DFT results

Crystal	Symmetry	Case	measured	Method	Remark	Work function Φ [eV]
(1 0 0) orthorhombic Ni2GaSb surface	Pmn21	7.3 Å film	-	PBE	-	4.53
(0001) hexagonal Cu3Sn surface	P63/mmc	6.4 Å film	-	PBEsol	-	4.66
trigonal ZrTe2	P-3m1	freestanding sheet, 1 layer	-	PBE+rVV10L	-	4.88
(1 0 0) monoclinic Co3Ni2Si10 surface	C2/m	11.0 Å film	-	LDA	-	5.12
Si3C	-	(11-20) film, about 8 Å thick, with Sn for the outermost Si	-	PBE	-	3.96
(1 1 1) W surface	-	22.8 Å film	work function = 4.46 eV (single crystal, (111) face, field emission)	r2SCAN+rVV10	-	4.35
(11-20) trigonal RuCoNi surface	P3m1	5.1 Å film	-	vdW-DF-cx	-	4.21
rhombohedral ScSbSe2Te	R3m	freestanding sheet, 2 layers	-	PBE+D3(BJ)	doubtful	5.55
HfTi2Se6	-	neutral Hf-site vacancy in a sheet, 36-atom cell	-	PBEsol	-	5.91
TaAs2	C2/m	(100) surface, 8.1 Å film	-	PBEsol	-	4.69
(0 0 1) tetragonal Ti2N surface	I41/amd	10.9 Å film	-	LDA	-	3.80
trigonal Cu2Sb2Se5	P-3m1	freestanding sheet, 1 layer	-	PBE+D3(BJ)	-	4.88
(0 0 1) tetragonal TiNbN2 surface	I41/amd	10.7 Å film	-	PBE	-	2.87
(1 0 0) orthorhombic Mn2FeGe surface	Ama2	4.2 Å film	-	PBE	-	4.46
(0 1 0) orthorhombic In2GaAsSb2 surface	Imm2	6.6 Å film	-	PBEsol	-	4.64
BaNiS2	P4/nmm	(100) surface, 6.5 Å film	-	PBE	-	3.84
(1 0 1) tetragonal CoNiSi4 surface	P4/mmm	6.2 Å film	-	PBEsol	-	5.06
GdNiSi	P4/nmm	(100) surface, 8.0 Å film	-	PBEsol	-	3.27
(0001) hcp Ag surface	-	7.1 Å film	Ag (Fm-3m): work function = 4.64 eV	r2SCAN+D3(BJ)	doubtful	4.51
(11-20) trigonal TaMoN2 surface	P3m1	9.2 Å film	-	PBE	-	3.56
(0 0 1) orthorhombic Ta2NbGe6 surface	C222	20.4 Å film	-	PBE	-	4.37
(1 1 0) monoclinic TiMo surface	C2/m	6.9 Å film	-	LDA	-	3.97
TaN	P-6m2	(11-20) surface, 5.8 Å film	TaN (phase not stated): work function = 4.3 eV (film, approximate, gate metal)	LDA	-	4.61
(0 1 0) orthorhombic ordered Hf0.5Ti0.5Si2 surface	Amm2	7.2 Å film	-	r2SCAN	-	4.57